Calculated properties

tetragonal Ga<sub>3</sub>PtNd (I-4m2)
functional: r²SCAN+rVV10
remark: 4f moments left out
net spin moment: 0.0 Bohr magnetons per atom

CdAs (Pbca)
functional: r²SCAN
heat of formation: -0.2 eV per atom